Calculated properties

G0W0@ωB97X-D3(BJ)//ωB97X-D3(BJ) gives gaseous SiCl2(NHMe2) (name: dichloro(dimethylamine)silicon) a binding energy of occupied level 1, counted from the highest, with levels of like energy grouped of 8.4 eV, a binding energy of occupied level 2, counted from the highest, with levels of like energy grouped of 10.7 eV, a binding energy of occupied level 3, counted from the highest, with levels of like energy grouped of 11.2 eV, a binding energy of occupied level 4, counted from the highest, with levels of like energy grouped of 11.3 eV, a binding energy of occupied level 5, counted from the highest, with levels of like energy grouped of 12.0 eV and a binding energy of occupied level 6, counted from the highest, with levels of like energy grouped of 12.8 eV.
G0W0@ωB97X-D3(BJ)//ωB97X-D3(BJ) predicts that gaseous VO(OMe)2 (name: dimethoxooxovanadium) (remark: not checked against measurements) has a binding energy of occupied level 1, counted from the highest, with levels of like energy grouped of 8.8 eV, a binding energy of occupied level 2, counted from the highest, with levels of like energy grouped of 10.9 eV, a binding energy of occupied level 3, counted from the highest, with levels of like energy grouped of 11.0 eV, a binding energy of occupied level 4, counted from the highest, with levels of like energy grouped of 11.4 eV, a binding energy of occupied level 5, counted from the highest, with levels of like energy grouped of 11.7 eV and a binding energy of occupied level 6, counted from the highest, with levels of like energy grouped of 12.0 eV.